DFT results

BaAg2Se2 (barium silver selenide) in I4/mmm | HSE06 hybrid DFT | ΔE_f: -1.0 eV per atom
Mg2Cd3S4Se in Imm2 | WC | ΔE_f: -0.9 eV per atom
HfZrTa2Se8 (hafnium zirconium tantalum selenide) in C2/m | r2SCAN meta-GGA (remark: doubtful: it includes the strain energy of another functional's geometry) | ΔE_f: -1.2 eV per atom
MgTiIrRh in F-43m | SevenNet-l3i5 (machine-learned potential) | ΔE_f: -0.8 eV per atom